DFT results

Compound  Functional  Remark  Segregation energy ΔE_seg referenced to a like site 5.7 Å beneath the surface (negative values favour this site) [eV]
Br in place of one Al atom 2.9 Å below the Al-terminated NiAl(100) surface  rev-vdW-DF2  this method missed its lab check on pure metals; run without spin, though it may be magnetic  -0.34